Compound & Case & Functional & Remark & Result \\
\hline
clean Mo(110) surface & reaction [C5H7O2]* + MoO2Cl2 → Cl* + [C5H7O2]MoO2Cl* at a full inhibitor layer of acetylacetone (enol) (bound by Hacac → C5H7O2* + ½ H2; 3.3 per nm²), at a gas pressure of 10 Pa, in a 1.54 nm² simulation cell & transition-state theory on r²SCAN+rVV10 & not checked against measurements; an unconfirmed saddle; the adsorbed precursor is ionized, so this holds only at about one per cell; with estimated vibrations & base-10 logarithm of the Arrhenius A factor for reaction from the adsorbed precursor state in s⁻¹ at 400 °C 11.5; decadic logarithm of the rate coefficient in s⁻¹ for reaction out of the adsorbed state at 400 °C 0.5 \\
bare TiN(100) & reaction [C8H10N]* + Ru(EtCp)2 → EtCp* + [C8H10N]Ru(EtCp)* (Ru(EtCp)2 = bis(ethylcyclopentadienyl)ruthenium) at a full inhibitor layer of N,N-dimethylaniline (bound by PhNMe2 → C8H10N* + ½ H2; 2.2 per nm²), 1.78 nm² cell, gas at 10 Pa & transition-state theory on r²SCAN+rVV10 & not checked against measurements; from a constrained structure, not a true saddle; its electronic state is in doubt; with estimated vibrations & base-10 logarithm of the Arrhenius A factor for reaction from the adsorbed precursor state in s⁻¹ at 250 °C 13.5; decadic logarithm of the rate coefficient in s⁻¹ for reaction out of the adsorbed state at 250 °C -53.6 \\
amorphous Si3N4 surface with 4.3 NH2 nm⁻² and 4.3 NH nm⁻² & reaction N-[C2H6ClSi]* + MoO2Cl2 → N-MoOCl2(O[C2H6ClSi])* at a full inhibitor layer of dichlorodimethylsilane (bound by SiMe2Cl2 + H* → SiC2H6Cl* + HCl; 2.6 per nm²), less one molecule per cell,, at a gas pressure of 10 Pa, in a 1.16 nm² simulation cell & transition-state theory on r²SCAN+rVV10 & not checked against measurements; its edge-sharing tetrahedra may be unusually reactive; one patch of a glass that a learned potential made; the slab has a lower form; with estimated vibrations & base-10 logarithm of the Arrhenius A factor for reaction from the adsorbed precursor state in s⁻¹ at 400 °C 13.2; decadic logarithm of the rate coefficient in s⁻¹ for reaction out of the adsorbed state at 400 °C -6.4 \\
amorphous SiO2 with 4.1×10¹⁴ OH/cm² & reaction tBuCOOH → O2CtBu* + H* (by O-H scission, opening one of the surface's Si-O bonds; tBuCOOH = pivalic acid), at a gas pressure of 10 Pa, in a 1.45 nm² simulation cell & transition-state theory on r²SCAN+rVV10 & this method missed its lab check on sticking probabilities; one patch of a glass that a learned potential made; the slab has a lower form; with estimated vibrations & base-10 logarithm of the Arrhenius A factor for reaction from the adsorbed precursor state in s⁻¹ at 250 °C 12.5; decadic logarithm of the rate coefficient in s⁻¹ for reaction out of the adsorbed state at 250 °C 0.7 \\
bare Ru(0001) & reaction HfCl4 → HfCl3* + Cl* at a full inhibitor layer of HCOOH (bound by HCOOH → CHO2* + ½ H2; 7.6 per nm²), less one molecule per cell,, 1.57 nm² cell, gas at 10 Pa & transition-state theory on r²SCAN+rVV10 & not checked against measurements; a lower path may exist; from a constrained structure, not a true saddle; the inhibitors move aside, over an unknown barrier; the top may be a constrained point on the way into the layer; with estimated vibrations & base-10 logarithm of the Arrhenius A factor for reaction from the adsorbed precursor state in s⁻¹ at 250 °C 13.5; decadic logarithm of the rate coefficient in s⁻¹ for reaction out of the adsorbed state at 250 °C -6.4 \\
clean Cu(111) surface & reaction CoCp2 → Co(C5H5)* + C5H5* (CoCp2 = bis(cyclopentadienyl)cobalt) at a full inhibitor layer of acetylacetone (enol) (bound by Hacac → C5H7O2* + ½ H2; 2.7 per nm²), less one molecule per cell,, at a gas pressure of 10 Pa, in a 1.48 nm² simulation cell & transition-state theory on r²SCAN+rVV10 & not checked against measurements; an unconfirmed saddle; the inhibitors move aside, over an unknown barrier; with estimated vibrations & base-10 logarithm of the Arrhenius A factor for reaction from the adsorbed precursor state in s⁻¹ at 250 °C 12.7; decadic logarithm of the rate coefficient in s⁻¹ for reaction out of the adsorbed state at 250 °C -1.7 \\
amorphous HfO2 with 6.7 OH per nm² & reaction HfCl4 → HfCl3* + Cl* at a full inhibitor layer of butylamine (bound by BuNH2 + OH* → C4H10N* + H2O; 4.2 per nm²), less one molecule per cell,, 1.19 nm² cell, gas at 10 Pa & transition-state theory on r²SCAN+rVV10 & not checked against measurements; an unconfirmed saddle; one patch of a glass that a learned potential made; with estimated vibrations & base-10 logarithm of the Arrhenius A factor for reaction from the adsorbed precursor state in s⁻¹ at 250 °C 11.7; decadic logarithm of the rate coefficient in s⁻¹ for reaction out of the adsorbed state at 250 °C 8.8 \\
bare W(110) & reaction Hf(NEtMe)4 → Hf(NEtMe)3* + NEtMe* (Hf(NEtMe)4 = tetrakis(ethylmethylamido)hafnium) at a full inhibitor layer of pyridine (bound by pyridine → C5H4N* + ½ H2; 4.7 per nm²), 1.48 nm² cell, gas at 10 Pa & transition-state theory on r²SCAN+rVV10 & not checked against measurements; from a constrained structure, not a true saddle; the inhibitors move aside, over an unknown barrier; with estimated vibrations & base-10 logarithm of the Arrhenius A factor for reaction from the adsorbed precursor state in s⁻¹ at 250 °C 9.6; decadic logarithm of the rate coefficient in s⁻¹ for reaction out of the adsorbed state at 250 °C -40.2 \\
amorphous Al2O3 with 7.2 OH per nm² & reaction O-[C3H9Si]* + MoO2Cl2 → O-MoOCl2(O[C3H9Si])* at a full inhibitor layer of (dimethylamino)trimethylsilane (bound by SiMe3(NMe2) + H* → SiC3H9* + C2H7N; 2.7 per nm²), less one molecule per cell,, 1.11 nm² cell, gas at 10 Pa & transition-state theory on r²SCAN+rVV10 & not checked against measurements; from a constrained structure, not a true saddle; one patch of a glass that a learned potential made; the slab has a lower form; with estimated vibrations & base-10 logarithm of the Arrhenius A factor for reaction from the adsorbed precursor state in s⁻¹ at 400 °C 13.2; decadic logarithm of the rate coefficient in s⁻¹ for reaction out of the adsorbed state at 400 °C 0.5 \\
amorphous TiO2 with 4.1×10¹⁴ OH/cm² & reaction [C5H5N]H* + Ru(EtCp)2 → [C5H5N]Ru(EtCp)* + EtCpH (Ru(EtCp)2 = bis(ethylcyclopentadienyl)ruthenium) at a full inhibitor layer of pyridine (bound by pyridine + H* → C5H6N*; 1.4 per nm²), less one molecule per cell,, at a gas pressure of 10 Pa, in a 1.46 nm² simulation cell & transition-state theory on r²SCAN+rVV10 & not checked against measurements; one patch of a glass that a learned potential made; with estimated vibrations & base-10 logarithm of the Arrhenius A factor for reaction from the adsorbed precursor state in s⁻¹ at 250 °C 13.0; decadic logarithm of the rate coefficient in s⁻¹ for reaction out of the adsorbed state at 250 °C -6.3 \\
hydroxylated m-ZrO2(-111) with 4.5 × 10¹⁴ bridging OH/cm² & reaction MoO2Cl2 → MoO2Cl* + Cl*, at a gas pressure of 10 Pa, in a 1.33 nm² simulation cell & transition-state theory on r²SCAN+rVV10 & this method missed its lab check on sticking probabilities; includes a rearrangement of the surface; other bonds change too; with estimated vibrations & base-10 logarithm of the Arrhenius A factor for reaction from the adsorbed precursor state in s⁻¹ at 250 °C 12.8; decadic logarithm of the rate coefficient in s⁻¹ for reaction out of the adsorbed state at 250 °C 6.9 \\
wurtzite-type CoO(0001) surface with a bridging OH coverage of 5.7 nm⁻² (model of the native oxide of Co) & reaction Ru(tmm)(CO)3 → Ru(tmm)(CO)2* + CO (Ru(tmm)(CO)3 = tricarbonyl(trimethylenemethane)ruthenium) at a full inhibitor layer of acetic acid (bound by AcOH + OH* → C2H3O2* + H2O; 5.7 per nm²), at a gas pressure of 10 Pa, in a 1.40 nm² simulation cell & transition-state theory on r²SCAN+rVV10 & not checked against measurements; from a constrained structure, not a true saddle; with estimated vibrations & base-10 logarithm of the Arrhenius A factor for reaction from the adsorbed precursor state in s⁻¹ at 250 °C 13.0; decadic logarithm of the rate coefficient in s⁻¹ for reaction out of the adsorbed state at 250 °C -37.5 \\